## ordered Sn0.5Ge0.5 [P63mc, No. 186], P = 6 GPa
GFN1-xTB (tight binding) results
enthalpy relative to the Pmma structure: 53.98 meV/atom